Computed values

Compound  System  Functional  Remark  Result
OH-terminated α-cristobalite SiO2(101) with 4.9 single Si-OH groups per nm²  band of the scissor of SiH2 bonded to two O (one mode per cell) at the reacting site after the step O-SiH3* + H2O → O-SiH2(OH)* + H2 (earlier: SiH3(NiPr2) binds at O-H and loses NiPr2 as HNiPr2), 1.6 nm² supercell  GGA-PBEsol  not checked against measurements; the product may have lower forms  infrared intensity per cell for polarization perpendicular to the surface 78 km/mol
otherwise H-terminated Si(001)-2×1  band of the umbrella of GeH3 bonded to Ge (one mode per cell) at the reacting site after the step GeH4(g) → GeH3* + H* (at the two atoms of one dimer (bare Si and bare Ge)), 2.4 nm² supercell  r2SCAN+rVV10  not checked against measurements; this method's intensities are noisy on Si and Ge, and weak ones by twofold or more; the product may have lower forms  infrared intensity per cell for polarization perpendicular to the surface 100 km/mol
clean Cu(111)  band of the S-C stretch of CH2 bonded to C and S (mixed with the skeletal bend at CH2 bonded to C and S; one mode per cell) at the reacting site after the step EtSH → SEt* + H* (EtSH dissociates at a bond to H), 0.9 nm² supercell  GGA-PBEsol  not checked against measurements; the product may have lower forms  infrared intensity per cell for polarization perpendicular to the surface 0.3 km/mol
(0001)-oriented β-Si3N4 with 6.0 NH2 and 6.0 NH surface species per nm²  band of the antisymmetric N-H stretch of weakly hydrogen-bonded NH2 bonded to Si (3 modes per cell) at the reacting site before the step N-H* + Si(nPr)Cl3 → N-Si(nPr)Cl2* + HCl, 1.5 nm² supercell  GGA-PBEsol  not checked against measurements  infrared intensity per cell for polarization perpendicular to the surface 23 km/mol
hydroxylated α-Al2O3(0001) slab bearing 15.3 bridging OH per square nanometer of surface  band of the Al-O stretch of OH bonded to two Al (mixed with the motion of the slab's own bonds; one mode per cell) at the reacting site before the step O-HfCl3* + H2O → O-HfCl2(OH)* + HCl (earlier: HfCl4 binds at O-H and loses Cl as HCl), 1.4 nm² supercell  GGA-PBEsol  not checked against measurements; less sure, as it couples to atoms that were held  infrared intensity per cell for polarization perpendicular to the surface 5.1 km/mol
bare AlN(10-10)  band of the symmetric C-H stretch of CH3 bonded to N (2 modes per cell) at the reacting site after the step SiMe3(NMe2) → SiMe3* + NMe2*, 0.9 nm² supercell  GGA-PBEsol  not checked against measurements; the product may have lower forms; rough, from few k-points  in-plane infrared intensity Ix + Iy per cell 340 km/mol
clean Ru(0001)  band of the Mo-Cl stretch of Cl bonded to Mo and Ru (one mode per cell) at the reacting site after the step MoOCl4 → MoOCl3* + Cl*, 1.0 nm² supercell  r2SCAN+rVV10  not checked against measurements; the product may have lower forms  infrared intensity per cell for polarization perpendicular to the surface 1.8 km/mol
pristine Ge(001)(2×1)  band of the rock of SiH2 bonded to Ge and Si (mixed with the rock of SiH3 bonded to Si; one mode per cell) at the reacting site after the step Si2H6(g) → Si2H5* + H* (at neighbouring atoms of two dimers in one row (bare Ge and bare Ge)), 2.6 nm² supercell  rev-vdW-DF2  not checked against measurements; the product may have lower forms  infrared intensity per cell for polarization perpendicular to the surface 0.1 km/mol